Computed values

Within r2SCAN+rVV10, Zr on Ga's site in zinc-blende GaSb (space group F-43m) is found to have a nearest-neighbour Zr–Ga distance, charge state +1 of 2.86 Å, an off-centre displacement of the Zr atom at charge +1 of 2.45 Å, a nearest-neighbour Zr–Ga distance, charge state 0 of 2.81 Å and an off-centre displacement of the Zr atom at charge 0 of 2.45 Å.